Calculated properties

Within PET-OMat-S (machine-learned potential), RhPdCr6 (space group Pm-3) is found to have an energy of mixing from Cr3Rh and Cr3Pd in the Pm-3n structure of 0.229 meV/atom.